Simulation summary

Formula; Symmetry; Functional; Result
Na2GeTeS4; I-4, #82; r2SCAN; "DOS effective mass md* of the conduction band 3.9 mₑ; effective density of states in the conduction band at 300 K 2e+20 cm^-3; energy separation to the next conduction band 0.19 eV; mh 4.0 mₑ; effective hole mass for density of states calculations 6.2 mₑ; effective density of states at the valence band edge at 300 K 3.8e+20 cm^-3"
sodium neodymium selenide (NaNdSe2); R-3m, #166; r2SCAN+rVV10; "DOS effective mass md* of the conduction band 1.2 mₑ; effective density of states in the conduction band at 300 K 3.4e+19 cm^-3; energy separation to the next conduction band 2.41 eV; mh 1.1 mₑ; effective hole mass for density of states calculations 3.3 mₑ; effective density of states at the valence band edge at 300 K 1.5e+20 cm^-3"
yttrium silver sulfide (YAgS2); Pnma, #62; r2SCAN; "DOS effective mass md* of the conduction band 0.56 mₑ; effective density of states in the conduction band at 300 K 1e+19 cm^-3; energy separation to the next conduction band 0.24 eV; mh 0.80 mₑ; effective hole mass for density of states calculations 2.5 mₑ; effective density of states at the valence band edge at 300 K 1e+20 cm^-3"
potassium tantalum bromide (K2TaBr6); P21/c, #14; r2SCAN+rVV10; "DOS effective mass md* of the conduction band 2.7 mₑ; effective density of states in the conduction band at 300 K 1.1e+20 cm^-3; spacing of the two lowest conduction bands in the spin channel of the CBM 0.00 eV; spin splitting between the conduction band edges 0.42 eV; mh 3.3 mₑ; effective hole mass for density of states calculations 2.6 mₑ"
Ba2WF8; C2/m; r2SCAN+U; "DOS effective mass md* of the conduction band 11 mₑ; effective density of states in the conduction band at 300 K 9e+20 cm^-3; spacing of the two lowest conduction bands in the spin channel of the CBM 1.99 eV; spin splitting between the conduction band edges 0.97 eV; mh 19 mₑ; effective hole mass for density of states calculations 11 mₑ"
yttrium tantalum oxide (YTaO4); P21/c, #14; r2SCAN; "DOS effective mass md* of the conduction band 3.7 mₑ; effective density of states in the conduction band at 300 K 1.8e+20 cm^-3; energy separation to the next conduction band 0.00 eV; mh 3.6 mₑ; effective hole mass for density of states calculations 6.1 mₑ; effective density of states at the valence band edge at 300 K 3.8e+20 cm^-3"
Hf2I3Br3; P-62m, #189; r2SCAN+rVV10; "DOS effective mass md* of the conduction band 2.8 mₑ; effective density of states in the conduction band at 300 K 1.2e+20 cm^-3; energy separation to the next conduction band 0.26 eV; mh 0.27 mₑ; effective hole mass for density of states calculations 3.3 mₑ; effective density of states at the valence band edge at 300 K 1.5e+20 cm^-3"
Zr2ON2; P1, #1; r2SCAN; "DOS effective mass md* of the conduction band 0.72 mₑ; effective density of states in the conduction band at 300 K 1.5e+19 cm^-3; energy separation to the next conduction band 0.54 eV; mh 1.6 mₑ; effective hole mass for density of states calculations 2.5 mₑ; effective density of states at the valence band edge at 300 K 1e+20 cm^-3"
barium scandium aluminum oxide (Ba6Sc2Al4O15); P2/c, #13; r2SCAN; "DOS effective mass md* of the conduction band 0.80 mₑ; effective density of states in the conduction band at 300 K 1.8e+19 cm^-3; energy separation to the next conduction band 0.00 eV; mh 3.4 mₑ; effective hole mass for density of states calculations 4.5 mₑ; effective density of states at the valence band edge at 300 K 2.4e+20 cm^-3"
EuBr2; P4/n; r2SCAN+rVV10; "DOS effective mass md* of the conduction band 0.50 mₑ; effective density of states in the conduction band at 300 K 9e+18 cm^-3; spacing of the two lowest conduction bands in the spin channel of the CBM 0.17 eV; spin splitting between the conduction band edges 0.51 eV; effective hole mass for density of states calculations 36 mₑ; effective density of states at the valence band edge at 300 K 5.5e+21 cm^-3"
Mg2ZrSnO6; R3; r2SCAN; "DOS effective mass md* of the conduction band 0.55 mₑ; effective density of states in the conduction band at 300 K 1e+19 cm^-3; energy separation to the next conduction band 1.05 eV; mh 5.3 mₑ; effective hole mass for density of states calculations 17 mₑ; effective density of states at the valence band edge at 300 K 1.8e+21 cm^-3"
CsZrPS5; P-1, #2; r2SCAN+rVV10; "DOS effective mass md* of the conduction band 4.1 mₑ; effective density of states in the conduction band at 300 K 2.1e+20 cm^-3; energy separation to the next conduction band 0.43 eV; mh 3.2 mₑ; effective hole mass for density of states calculations 4.2 mₑ; effective density of states at the valence band edge at 300 K 2.2e+20 cm^-3"